Computed values

formula  symmetry  case  functional  result
Sn2GeTe3  No. 164  ε_biax = +1% in the (0001) plane  GGA-PBEsol  lattice constant a 4.365 Å; lattice constant c 10.74 Å; density 6.494 g/cm³; mean distance to the nearest neighbour 3.067 Å; shortest distance from Te to its first shell of neighbours 2.994 Å; longest distance from Te to its first shell of neighbours 3.144 Å
Cu6NiPt  No. 123  ε_biax = +4.5% in the (001) plane  GGA-PBE  lattice constant a 3.847 Å; lattice constant c 6.747 Å; density 10.56 g/cm³; mean distance to the nearest neighbour 2.532 Å; shortest distance from Cu to its first shell of neighbours 2.506 Å; longest distance from Cu to its first shell of neighbours 2.720 Å
Zn2Fe6Pr3  No. 229  -  GGA-PBE  lattice constant a 9.160 Å
ordered Sn0.2Ge0.1Si0.7  No. 160  ε_biax = -3% in the (0001) plane  r²SCAN  lattice constant a 3.899 Å; lattice constant c 50.10 Å; density 3.826 g/cm³; mean distance to the nearest neighbour 2.379 Å; shortest distance from Ge to its first shell of neighbours 2.390 Å; longest distance from Ge to its first shell of neighbours 2.634 Å